DFT results

Calculations on SrZr(PO$_4$)$_2$ (space group P$\bar{1}$, No. 2) with DFT (r2SCAN) yield an electronic permittivity of 3.04, an ionic permittivity of 6.89, a refractive index of 1.74, a birefringence of 0.047, a reflectance below the gap of 0.073 and an electronic polarisability of 15.1 Å³ per formula unit. With r2SCAN + spin-orbit coupling, we obtain for p-type conduction in BaSrHfSnO$_6$ (space group F$\bar{4}$3m, No. 216) a Seebeck coefficient at 300 K (doping 1e+18 per cm³) of 733 μV/K, a Seebeck coefficient at 300 K (doping 1e+19 per cm³) of 535 μV/K, a Seebeck coefficient at 300 K (doping 1e+20 per cm³) of 339 μV/K and a Seebeck coefficient at 300 K (doping 1e+21 per cm³) of 155 μV/K.